* NbCuO3 (space group #148), with the lattice vectors of CuVO3: HSE average nearest-neighbour interatomic distance 1.889 Å, ⟨d⟩ from the Nb site to its 3 NNs 1.858 Å
* Cd3Mg (space group #221), with the lattice vectors of MgIn3: r²SCAN average nearest-neighbour interatomic distance 3.248 Å, ⟨d⟩ from the Cd site to its 12 NNs 3.248 Å
* PtS (space group #131), shear strain of +1.5% between the [110] and [001] directions: r²SCAN average nearest-neighbour interatomic distance 2.320 Å, shortest Pt–X distance (X in the first shell) 2.320 Å, longest Pt–X distance (X = first-shell neighbor) 2.323 Å
* SnCa2Ba3S6 (space group #5), with the lattice vectors of Ba3Pb2SnS6: r²SCAN average nearest-neighbour interatomic distance 2.927 Å, ⟨d⟩ from the Ca site to its 6 NNs 3.004 Å
* Al7Cu (space group #123), with the lattice vectors of AgAl7: r²SCAN average nearest-neighbour interatomic distance 2.798 Å, ⟨d⟩ from the Cu site to its 12 NNs 2.802 Å
* hexagonal MoP, shear strain of +3% between the [0001] and [11-20] directions: r²SCAN average nearest-neighbour interatomic distance 2.422 Å, shortest Mo–X distance (X in the first shell) 2.422 Å, longest Mo–X distance (X = first-shell neighbor) 2.485 Å
* AlIn3P2Sb2 (space group #156), with the lattice vectors of Ga3AlP2Sb2: GGA-PBEsol average nearest-neighbour interatomic distance 2.431 Å, ⟨d⟩ from the In site to its 4 NNs 2.531 Å
* TiNbSi (space group #139), with the lattice vectors of ZrTiSi: r²SCAN average nearest-neighbour interatomic distance 2.720 Å, ⟨d⟩ from the Nb site to its 5 NNs 2.753 Å
* OsMn2Si (space group #47), +2.4% (100) biaxial strain, out-of-plane dimension fixed: GGA-PBEsol (remark: doubtful) average nearest-neighbour interatomic distance 2.516 Å, shortest Os–X distance (X in the first shell) 2.516 Å, longest Os–X distance (X = first-shell neighbor) 2.552 Å
* WZr3Ti2C3 (space group #156), with the lattice vectors of Ti2Ta3WC3: GGA-PBEsol average nearest-neighbour interatomic distance 2.132 Å, ⟨d⟩ from the Zr site to its 3 NNs 2.203 Å
* CdZnSr2O2Se2 (space group #8), with the lattice vectors of Sr2ZnCdO2Te2: r²SCAN average nearest-neighbour interatomic distance 2.304 Å, ⟨d⟩ from the Se site to its 2 NNs 2.685 Å
* AlTi2N (space group #194), shear strain of +3.38% between the [0001] and [11-20] directions: r²SCAN average nearest-neighbour interatomic distance 2.239 Å, shortest N–X distance (X in the first shell) 2.059 Å, longest N–X distance (X = first-shell neighbor) 2.094 Å
* MoW2S6 (space group #8), +2.4% (001) biaxial strain, out-of-plane dimension fixed: r2SCAN+D3(BJ) average nearest-neighbour interatomic distance 2.402 Å, shortest S–X distance (X in the first shell) 2.393 Å, longest S–X distance (X = first-shell neighbor) 2.421 Å
* Ta2O5 (space group Pmmn): r²SCAN (remark: doubtful: two programs disagree under PBEsol) average nearest-neighbour interatomic distance 1.902 Å
* CdZr2C (space group #194), with the lattice vectors of Zr2InC: r²SCAN average nearest-neighbour interatomic distance 2.523 Å, ⟨d⟩ from the Cd site to its 12 NNs 3.271 Å
* chalcopyrite-type CuPN2, +2.4% [001] uniaxial strain, lateral dimensions fixed: r²SCAN average nearest-neighbour interatomic distance 1.769 Å, shortest N–X distance (X in the first shell) 1.654 Å, longest N–X distance (X = first-shell neighbor) 1.654 Å
* 2H-NbS2 (space group #194), shear strain of +6.75% between the [1-100] and [0001] directions: r2SCAN+D3(BJ) average nearest-neighbour interatomic distance 2.466 Å, shortest S–X distance (X in the first shell) 2.464 Å, longest S–X distance (X = first-shell neighbor) 2.476 Å
* Al4PAsSb2 (space group #160), shear strain of +3.6% between the [1-100] and [11-20] directions: HSE average nearest-neighbour interatomic distance 2.489 Å, shortest Sb–X distance (X in the first shell) 2.588 Å, longest Sb–X distance (X = first-shell neighbor) 2.659 Å
* In2Al2AsBi3 (space group #160), with the lattice vectors of In2Al2AsSb3: r²SCAN average nearest-neighbour interatomic distance 2.631 Å, ⟨d⟩ from the Bi site to its 4 NNs 2.744 Å
* Ga7PAs6 (space group #119), with the lattice vectors of Ga7PSb6: r²SCAN average nearest-neighbour interatomic distance 2.610 Å, ⟨d⟩ from the As site to its 4 NNs 2.622 Å
* Sn2InCu6Rh3 (space group #12), shear strain of +1.5% between the [010] and [100] directions: r²SCAN average nearest-neighbour interatomic distance 2.689 Å, shortest Rh–X distance (X in the first shell) 2.686 Å, longest Rh–X distance (X = first-shell neighbor) 2.758 Å
* AlCa3O (space group #221), -1% [110] uniaxial strain: r²SCAN average nearest-neighbour interatomic distance 2.600 Å
* CoFeTa4 (space group #97), shear strain of +4.5% between the [110] and [001] directions: r²SCAN average nearest-neighbour interatomic distance 2.551 Å, shortest Ta–X distance (X in the first shell) 2.544 Å, longest Ta–X distance (X = first-shell neighbor) 3.269 Å
* h-BN (space group #194), shear strain of +1.5% between the [1-100] and [0001] directions: r2SCAN+rVV10 average nearest-neighbour interatomic distance 1.444 Å, shortest B–X distance (X in the first shell) 1.444 Å, longest B–X distance (X = first-shell neighbor) 1.444 Å
* VMn3Sn2C2 (space group P3m1), on the lattice of VMn3Ga2C2: r²SCAN average nearest-neighbour interatomic distance 2.145 Å, ⟨d⟩ from the Sn site to its 12 NNs 2.808 Å
* 1T-PtSe2 (space group P-3m1), +2.25% shear strain between [11-20] and [0001]: r2SCAN+D3(BJ) average nearest-neighbour interatomic distance 2.510 Å, shortest Pt–X distance (X in the first shell) 2.510 Å, longest Pt–X distance (X = first-shell neighbor) 2.516 Å
* Ti3WTa2 (space group #38), with the lattice vectors of Ta2WMo3: r²SCAN average nearest-neighbour interatomic distance 2.707 Å, ⟨d⟩ from the Ti site to its 8 NNs 2.787 Å
* AuLa2 (space group #164), with the lattice vectors of La2Ir: r²SCAN average nearest-neighbour interatomic distance 3.071 Å, ⟨d⟩ from the Au site to its 6 NNs 3.071 Å
* Au2Pt3 (space group #166), shear strain of +1.5% between the [11-20] and [0001] directions: r²SCAN average nearest-neighbour interatomic distance 2.803 Å, shortest Pt–X distance (X in the first shell) 2.789 Å, longest Pt–X distance (X = first-shell neighbor) 2.895 Å
* Ba2Sr2InGa3Al4 (space group I4mm), +1.5% shear strain between [110] and [001]: r²SCAN average nearest-neighbour interatomic distance 2.939 Å, shortest In–X distance (X in the first shell) 2.866 Å, longest In–X distance (X = first-shell neighbor) 2.881 Å
* TeSe2 (space group #5), -2.25% (010) biaxial strain, out-of-plane dimension fixed: r2SCAN+D3(BJ) (remark: doubtful: two programs disagree under rev-vdW-DF2) average nearest-neighbour interatomic distance 2.487 Å, shortest Se–X distance (X in the first shell) 2.430 Å, longest Se–X distance (X = first-shell neighbor) 2.601 Å
* B3P2Sb (space group #44), +3.6% [100] uniaxial strain, lateral dimensions fixed: GGA-PBEsol average nearest-neighbour interatomic distance 2.006 Å, shortest B–X distance (X in the first shell) 1.958 Å, longest B–X distance (X = first-shell neighbor) 2.225 Å